{"formula": "V- and N-doped o-Hf0.5Zr0.5O2 (Pca2₁), V on 6.25% of cation sites and N on 3.12% of anion sites", "case": "stress-free, one quasi-random Hf15Zr15V2O62N2 cell, uniform polarization reversal with oxygen crossing the cation planes, through Pbcm", "xc": "DFT (LDA)", "remark": "the same calculation in r2SCAN+rVV10 missed its lab check; real films switch at far lower fields", "intrinsic coercive field from the path's steepest slope (forward) [MV/cm]": 15.9, "intrinsic coercive field from the path's steepest slope (backward) [MV/cm]": 16.3}
{"formula": "polar orthorhombic (Pca21) Hf0.5Zr0.5O2 with Al on 3.12% of the cation sites, Y on 3.12% of the cation sites and compensating vacancies on 1.56% of the O sites", "case": "stress-free, one quasi-random Hf15Zr15AlYO63 cell, uniform polarization reversal with oxygen crossing the cation planes, through Pbcm", "xc": "DFT (r2SCAN)", "remark": "the same calculation in r2SCAN+rVV10 missed its lab check; real films switch at far lower fields", "intrinsic coercive field from the path's steepest slope (forward) [MV/cm]": 14.8, "intrinsic coercive field from the path's steepest slope (backward) [MV/cm]": 14.4}
{"formula": "Al- and F-doped o-HfO2 (Pca2₁), Al on 6.25% of cation sites and F on 3.12% of anion sites", "case": "stress-free, one quasi-random Hf30Al2O62F2 cell, uniform polarization reversal with oxygen crossing the cation planes, through Pbcm", "xc": "DFT (r2SCAN)", "remark": "the same calculation in r2SCAN+rVV10 missed its lab check; real films switch at far lower fields", "intrinsic coercive field from the path's steepest slope (forward) [MV/cm]": 16.5, "intrinsic coercive field from the path's steepest slope (backward) [MV/cm]": 14.8}
{"formula": "polar orthorhombic (Pca21) ZrO2 with Lu on 6.25% of the cation sites and compensating vacancies on 1.56% of the O sites", "case": "stress-free, one quasi-random Zr30Lu2O63 cell, uniform polarization reversal through the tetragonal structure", "xc": "DFT (LDA)", "remark": "the same calculation in r2SCAN+rVV10 missed its lab check; real films switch at far lower fields", "intrinsic coercive field from the path's steepest slope (forward) [MV/cm]": 8.6, "intrinsic coercive field from the path's steepest slope (backward) [MV/cm]": 8.2}
{"formula": "polar orthorhombic (Pca21) HfO2", "case": "(101) film at -1% biaxial strain, uniform polarization reversal with the polar and spacer layers swapping roles", "xc": "DFT (LDA)", "remark": "the same calculation in r2SCAN+rVV10 missed its lab check; real films switch at far lower fields", "intrinsic coercive field from the path's steepest slope (forward) [MV/cm]": 17.2, "intrinsic coercive field from the path's steepest slope (backward) [MV/cm]": 17.1}
{"formula": "wurtzite AlN doped with 41.7% Sc on the cation sites", "case": "(0001) film at -3% biaxial strain, one quasi-random Al28Sc20N48 cell, uniform polarization reversal through the layered hexagonal structure", "xc": "r2SCAN+rVV10", "remark": "this method missed its lab check; real films switch at far lower fields", "intrinsic coercive field from the path's steepest slope (forward) [MV/cm]": 31.7, "intrinsic coercive field from the path's steepest slope (backward) [MV/cm]": 31.8}
{"formula": "wurtzite Al0.67Sc0.33N doped with 16.7% La on the cation sites", "case": "(0001) film at -2% biaxial strain, one quasi-random Al24Sc16La8N48 cell, uniform polarization reversal through the layered hexagonal structure", "xc": "DFT-PBEsol", "remark": "the same calculation in r2SCAN+rVV10 missed its lab check; real films switch at far lower fields", "intrinsic coercive field from the path's steepest slope (forward) [MV/cm]": 30.2, "intrinsic coercive field from the path's steepest slope (backward) [MV/cm]": 31.8}
{"formula": "ZrO2:Ge (Pca2₁, Ge on 6.25% of cation sites)", "case": "(001) film at -1% biaxial strain, one quasi-random Zr30Ge2O64 cell, uniform polarization reversal through the tetragonal structure", "xc": "DFT (LDA)", "remark": "the same calculation in r2SCAN+rVV10 missed its lab check; real films switch at far lower fields", "intrinsic coercive field from the path's steepest slope (forward) [MV/cm]": 11.7, "intrinsic coercive field from the path's steepest slope (backward) [MV/cm]": 9.5}
{"formula": "Gd-substituted polar orthorhombic Hf0.5Zr0.5O2 with Gd on 6.25% of cation sites and 1.56% of the O sites vacant to compensate it", "case": "stress-free, one quasi-random Hf15Zr15Gd2O63 cell, uniform polarization reversal with the polar and spacer layers swapping roles", "xc": "DFT-PBEsol", "remark": "the same calculation in r2SCAN+rVV10 missed its lab check; real films switch at far lower fields", "intrinsic coercive field from the path's steepest slope (forward) [MV/cm]": 10.3, "intrinsic coercive field from the path's steepest slope (backward) [MV/cm]": 7.5}
{"formula": "wurtzite Al0.75Sc0.25N doped with 8.33% Ga on the cation sites", "case": "(0001) film at +2% biaxial strain, one quasi-random Al32Sc12Ga4N48 cell, uniform polarization reversal through the layered hexagonal structure", "xc": "DFT (r2SCAN)", "remark": "the same calculation in r2SCAN+rVV10 missed its lab check; real films switch at far lower fields", "intrinsic coercive field from the path's steepest slope (forward) [MV/cm]": 20.5, "intrinsic coercive field from the path's steepest slope (backward) [MV/cm]": 19.8}
{"formula": "polar orthorhombic (Pca21) HfO2 with Te on 3.12% of the cation sites", "case": "stress-free, one quasi-random Hf31TeO64 cell, uniform polarization reversal with the polar and spacer layers swapping roles", "xc": "DFT (r2SCAN)", "remark": "the same calculation in r2SCAN+rVV10 missed its lab check; real films switch at far lower fields", "intrinsic coercive field from the path's steepest slope (forward) [MV/cm]": 19.5, "intrinsic coercive field from the path's steepest slope (backward) [MV/cm]": 19.3}
{"formula": "Si-doped, O-deficient polar orthorhombic Pca2_1 Hf0.5Zr0.5O2 with Si on 6.25% of cation sites and uncompensated vacancies on 3.12% of O sites", "case": "stress-free, one quasi-random Hf15Zr15Si2O62 cell, uniform polarization reversal through the tetragonal structure", "xc": "DFT-PBEsol", "remark": "the same calculation in r2SCAN+rVV10 missed its lab check; the polar phase is strongly distorted; real films switch at far lower fields", "intrinsic coercive field from the path's steepest slope (forward) [MV/cm]": 15.7, "intrinsic coercive field from the path's steepest slope (backward) [MV/cm]": 5.3}
{"formula": "HfO2:Ce (Pca2₁, Ce on 6.25% of cation sites)", "case": "(111) film at -2% biaxial strain, one quasi-random Hf30Ce2O64 cell, uniform polarization reversal with the polar and spacer layers swapping roles", "xc": "DFT (r2SCAN)", "remark": "the same calculation in r2SCAN+rVV10 missed its lab check; real films switch at far lower fields", "intrinsic coercive field from the path's steepest slope (forward) [MV/cm]": 11.1, "intrinsic coercive field from the path's steepest slope (backward) [MV/cm]": 11.1}
{"formula": "polar orthorhombic (Pca21) ZrO2 with Ti on 6.25% of the cation sites", "case": "(111) film at +1% biaxial strain, one quasi-random Zr30Ti2O64 cell, uniform polarization reversal with the polar and spacer layers swapping roles", "xc": "DFT-PBEsol", "remark": "the same calculation in r2SCAN+rVV10 missed its lab check; real films switch at far lower fields", "intrinsic coercive field from the path's steepest slope (forward) [MV/cm]": 8.8, "intrinsic coercive field from the path's steepest slope (backward) [MV/cm]": 8.5}
{"formula": "Pb-substituted polar orthorhombic HfO2 with Pb on 3.12% of cation sites and 1.56% of the O sites vacant to compensate it", "case": "stress-free, one quasi-random Hf31PbO63 cell, uniform polarization reversal through the tetragonal structure", "xc": "r2SCAN+rVV10", "remark": "this method missed its lab check; the tetragonal structure is no minimum here, so the path may pass by others; real films switch at far lower fields", "intrinsic coercive field from the path's steepest slope (forward) [MV/cm]": 16.8, "intrinsic coercive field from the path's steepest slope (backward) [MV/cm]": 11.2}
{"formula": "Ca-substituted polar orthorhombic HfO2 with Ca on 3.12% of cation sites and 1.56% of the O sites vacant to compensate it", "case": "(111) film at +3% biaxial strain, one quasi-random Hf31CaO63 cell, uniform polarization reversal with oxygen crossing the cation planes, through Pbcm", "xc": "DFT (LDA)", "remark": "the same calculation in r2SCAN+rVV10 missed its lab check; real films switch at far lower fields", "intrinsic coercive field from the path's steepest slope (forward) [MV/cm]": 20.4, "intrinsic coercive field from the path's steepest slope (backward) [MV/cm]": 19.8}
{"formula": "wurtzite Zn0.67Mg0.33O with Ga on 12.5% of the cation sites and compensating vacancies on 6.25% of the cation sites", "case": "stress-free, one quasi-random Zn23Mg16Ga6O48 cell, uniform polarization reversal through the layered hexagonal structure", "xc": "DFT-PBEsol", "remark": "the same calculation in r2SCAN+rVV10 missed its lab check; real films switch at far lower fields", "intrinsic coercive field from the path's steepest slope (forward) [MV/cm]": 7.6, "intrinsic coercive field from the path's steepest slope (backward) [MV/cm]": 5.8}
{"formula": "wurtzite Al0.67Sc0.33N with Ga on 8.33% of the cation sites", "case": "(0001) film at -3% biaxial strain, one quasi-random Al28Sc16Ga4N48 cell, uniform polarization reversal through the layered hexagonal structure", "xc": "DFT (r2SCAN)", "remark": "the same calculation in r2SCAN+rVV10 missed its lab check; real films switch at far lower fields", "intrinsic coercive field from the path's steepest slope (forward) [MV/cm]": 36.8, "intrinsic coercive field from the path's steepest slope (backward) [MV/cm]": 37.3}
{"formula": "Y-substituted polar orthorhombic Hf0.5Zr0.5O2 with Y on 6.25% of cation sites and 1.56% of the O sites vacant to compensate it", "case": "(111) film at +2% biaxial strain, one quasi-random Hf15Zr15Y2O63 cell, uniform polarization reversal with the polar and spacer layers swapping roles", "xc": "DFT-PBEsol", "remark": "the same calculation in r2SCAN+rVV10 missed its lab check; real films switch at far lower fields", "intrinsic coercive field from the path's steepest slope (forward) [MV/cm]": 7.6, "intrinsic coercive field from the path's steepest slope (backward) [MV/cm]": 5.7}
{"formula": "ZrO2:Ce (Pca2₁, Ce on 6.25% of cation sites)", "case": "(001) film at 0% biaxial strain, one quasi-random Zr30Ce2O64 cell, uniform polarization reversal with oxygen crossing the cation planes, through Pbcm", "xc": "DFT-PBEsol", "remark": "the same calculation in r2SCAN+rVV10 missed its lab check; real films switch at far lower fields", "intrinsic coercive field from the path's steepest slope (forward) [MV/cm]": 14.1, "intrinsic coercive field from the path's steepest slope (backward) [MV/cm]": 14.1}
{"formula": "polar orthorhombic (Pca21) Hf0.25Zr0.75O2 with Ce on 3.12% of the cation sites", "case": "stress-free, one quasi-random Zr24Hf7CeO64 cell, uniform polarization reversal through the tetragonal structure", "xc": "DFT (LDA)", "remark": "the same calculation in r2SCAN+rVV10 missed its lab check; real films switch at far lower fields", "intrinsic coercive field from the path's steepest slope (forward) [MV/cm]": 11.1, "intrinsic coercive field from the path's steepest slope (backward) [MV/cm]": 11.3}
{"formula": "wurtzite Al0.67Sc0.33N doped with 16.7% B on the cation sites", "case": "(0001) film at -3% biaxial strain, one quasi-random Al24Sc16B8N48 cell, uniform polarization reversal through the layered hexagonal structure", "xc": "DFT (r2SCAN)", "remark": "the same calculation in r2SCAN+rVV10 missed its lab check; real films switch at far lower fields", "intrinsic coercive field from the path's steepest slope (forward) [MV/cm]": 35.2, "intrinsic coercive field from the path's steepest slope (backward) [MV/cm]": 30.3}
{"formula": "ZrO2:Sn (Pca2₁, Sn on 12.5% of cation sites)", "case": "stress-free, one quasi-random Zr28Sn4O64 cell, uniform polarization reversal through the tetragonal structure", "xc": "r2SCAN+rVV10", "remark": "this method missed its lab check; real films switch at far lower fields", "intrinsic coercive field from the path's steepest slope (forward) [MV/cm]": 8.5, "intrinsic coercive field from the path's steepest slope (backward) [MV/cm]": 11.3}
{"formula": "Yb-substituted polar orthorhombic HfO2 with Yb on 6.25% of cation sites and 1.56% of the O sites vacant to compensate it", "case": "stress-free, one quasi-random Hf30Yb2O63 cell, uniform polarization reversal with the polar and spacer layers swapping roles", "xc": "r2SCAN+rVV10", "remark": "this method missed its lab check; another path to the same state is lower; real films switch at far lower fields", "intrinsic coercive field from the path's steepest slope (forward) [MV/cm]": 17.7, "intrinsic coercive field from the path's steepest slope (backward) [MV/cm]": 15.6}
{"formula": "wurtzite Al0.67Sc0.33N doped with 8.33% B on the cation sites", "case": "(0001) film at -2% biaxial strain, one quasi-random Al28Sc16B4N48 cell, uniform polarization reversal through the layered hexagonal structure", "xc": "DFT (LDA)", "remark": "the same calculation in r2SCAN+rVV10 missed its lab check; real films switch at far lower fields", "intrinsic coercive field from the path's steepest slope (forward) [MV/cm]": 23.4, "intrinsic coercive field from the path's steepest slope (backward) [MV/cm]": 38.8}
{"formula": "polar orthorhombic (Pca21) Hf0.5Zr0.5O2 with Gd on 3.12% of the cation sites, Sc on 3.12% of the cation sites and compensating vacancies on 1.56% of the O sites", "case": "stress-free, one quasi-random Hf15Zr15GdScO63 cell, uniform polarization reversal through the tetragonal structure", "xc": "DFT-PBEsol", "remark": "the same calculation in r2SCAN+rVV10 missed its lab check; real films switch at far lower fields", "intrinsic coercive field from the path's steepest slope (forward) [MV/cm]": 9.2, "intrinsic coercive field from the path's steepest slope (backward) [MV/cm]": 8.3}
{"formula": "polar orthorhombic (Pca21) Hf0.5Zr0.5O2 with Ce on 6.25% of the cation sites", "case": "(111) film at -3% biaxial strain, one quasi-random Hf15Zr15Ce2O64 cell, uniform polarization reversal through the tetragonal structure", "xc": "DFT (LDA)", "remark": "the same calculation in r2SCAN+rVV10 missed its lab check; real films switch at far lower fields", "intrinsic coercive field from the path's steepest slope (forward) [MV/cm]": 12.1, "intrinsic coercive field from the path's steepest slope (backward) [MV/cm]": 8.2}
{"formula": "polar orthorhombic (Pca21) Hf0.5Zr0.5O2", "case": "(001) film at -1% biaxial strain, one quasi-random Hf16Zr16O64 cell, uniform polarization reversal with the polar and spacer layers swapping roles", "xc": "DFT-PBEsol", "remark": "the same calculation in r2SCAN+rVV10 missed its lab check; real films switch at far lower fields", "intrinsic coercive field from the path's steepest slope (forward) [MV/cm]": 15.2, "intrinsic coercive field from the path's steepest slope (backward) [MV/cm]": 15.1}
{"formula": "La- and Ta-codoped o-HfO2 (Pca2₁), La at 12.5% and Ta at 12.5% of the cation sublattice", "case": "stress-free, one quasi-random Hf24La4Ta4O64 cell, uniform polarization reversal with oxygen crossing the cation planes, through Pbcm", "xc": "DFT (LDA)", "remark": "the same calculation in r2SCAN+rVV10 missed its lab check; the polar phase is strongly distorted; real films switch at far lower fields", "intrinsic coercive field from the path's steepest slope (forward) [MV/cm]": 17.8, "intrinsic coercive field from the path's steepest slope (backward) [MV/cm]": 17.7}
{"formula": "Hf0.5Zr0.5O2:Ce (Pca2₁, Ce on 3.12% of cation sites)", "case": "stress-free, one quasi-random Zr16Hf15CeO64 cell, uniform polarization reversal through the tetragonal structure", "xc": "r2SCAN+rVV10", "remark": "this method missed its lab check; real films switch at far lower fields", "intrinsic coercive field from the path's steepest slope (forward) [MV/cm]": 13.4, "intrinsic coercive field from the path's steepest slope (backward) [MV/cm]": 13.6}
{"formula": "HfO2:Ti (Pca2₁, Ti on 6.25% of cation sites)", "case": "(001) film at -1% biaxial strain, one quasi-random Hf30Ti2O64 cell, uniform polarization reversal with the polar and spacer layers swapping roles", "xc": "DFT (LDA)", "remark": "the same calculation in r2SCAN+rVV10 missed its lab check; real films switch at far lower fields", "intrinsic coercive field from the path's steepest slope (forward) [MV/cm]": 19.3, "intrinsic coercive field from the path's steepest slope (backward) [MV/cm]": 19.3}
{"formula": "Al-substituted polar orthorhombic HfO2 with Al on 6.25% of cation sites and 1.56% of the O sites vacant to compensate it", "case": "(001) film at -2% biaxial strain, one quasi-random Hf30Al2O63 cell, uniform polarization reversal through the tetragonal structure", "xc": "DFT (LDA)", "remark": "the same calculation in r2SCAN+rVV10 missed its lab check; real films switch at far lower fields", "intrinsic coercive field from the path's steepest slope (forward) [MV/cm]": 10.7, "intrinsic coercive field from the path's steepest slope (backward) [MV/cm]": 9.1}